Ru (ruthenium metal) [P63/mmc, No. 194], periodically ordered alloy containing 1 Sb_Ru per 16 Ru lattice sites, Ru15Sb (P-6m2), uncharged cell, stretched in the [0001] direction with all other strains free to relax by r2SCAN (remark: run without spin, though a magnetic state lies lower at the highest stress) -> dilatation at 10.9% applied strain in tension 6.5 %, dilatation at 12.5% applied strain in tension 7.3 %
IrO2 (iridium dioxide) [P42/mnm, No. 136], rutile type, tensile loading in the [001] direction, transverse and shear stresses relaxed by r2SCAN (remark: run without spin, though a magnetic state lies lower at the highest stress; past the first instability in r2SCAN) -> dilatation at 15% applied strain in tension 8.0 %, dilatation at 17.5% applied strain in tension 9.4 %, dilatation at 20% applied strain in tension 10.8 %
Rh (rhodium metal) [Fm-3m, No. 225], shear plane (110), shear direction [1-10], remaining stresses zero by r2SCAN (remark: run without spin, though a magnetic state lies lower at the highest stress; past the first instability in r2SCAN) -> change in volume when sheared to 17.5% strain 1.2 %, change in volume when sheared to 21% strain 1.7 %, change in volume when sheared to 22.5% strain 1.9 %, change in volume when sheared to 24.5% strain 2.2 %, change in volume when sheared to 28% strain 2.6 %
RuO2 (ruthenium(IV) oxide) [P42/mnm, No. 136], rutile type, tensile loading in the [110] direction, transverse and shear stresses relaxed by r2SCAN (remark: run without spin, though a magnetic state lies lower at the highest stress; past the first instability in r2SCAN) -> dilatation at 5% applied strain in tension 3.4 %, dilatation at 6.2% applied strain in tension 4.2 %, dilatation at 7.5% applied strain in tension 5.0 %, dilatation at 8.8% applied strain in tension 5.5 %, dilatation at 9.4% applied strain in tension 5.5 %
CuZn [Pm-3m, No. 221], under [111] uniaxial tensile stress by r2SCAN -> dilatation at 1% applied strain in tension 0.6 %, dilatation at 2.5% applied strain in tension 1.5 %
ScN (scandium mononitride) [Fm-3m, No. 225], under [100] uniaxial tensile stress by r2SCAN -> dilatation at 1% applied strain in tension 0.6 %, dilatation at 2.5% applied strain in tension 1.5 %
SiC (silicon carbide) [F-43m, No. 216], under equibiaxial tensile strain in the (111) plane, relaxed along the normal by r2SCAN -> relative volume change at 0.8% biaxial strain 1.5 %, relative volume change at 2% biaxial strain 3.7 %, relative volume change at 4% biaxial strain 7.4 %, relative volume change at 6% biaxial strain 11.3 %, relative volume change at 8% biaxial strain 15.2 %, relative volume change at 10% biaxial strain 19.3 %
SiO2 (silicon dioxide) [P41212, No. 92], α-cristobalite type, uniaxial-stress tension in the [110] direction, remaining stresses relaxed by r2SCAN (remark: the structure may change to another form before the highest stress; past the peak, where the crystal may have given way; past the first instability in r2SCAN) -> dilatation at 55% applied strain in tension 14.7 %
Sb2Te3 (antimony(III) telluride) [R-3m, No. 166], tetradymite structure, uniaxial tension along [10-10], other stresses relaxed by r2SCAN+rVV10 -> dilatation at 1% applied strain in tension 0.4 %, dilatation at 2.5% applied strain in tension 0.9 %, dilatation at 5% applied strain in tension 1.5 %
Mo (molybdenum) [Im-3m, No. 229], periodically ordered alloy containing 1 In_Mo per 16 Mo lattice sites, charge-neutral Mo15In cell with Pm-3m symmetry, uniaxial tensile loading along [100], all other stress components relaxed to zero by r2SCAN -> dilatation at 12.5% applied strain in tension 4.3 %, dilatation at 15% applied strain in tension 4.6 %